## magnesium zirconium oxide (Mg₂Zr₃O₈) in C2/m, vanadium substitutional on Zr (site 2 of 2), 1 of 6 replaced
PBEsol results
substitutional energy: 3.39 eV

## (110)-oriented intermetallic V₂FeGa surface in Ama2, 3.7 Å thick
PBEsol results
workfunction: 4.39 eV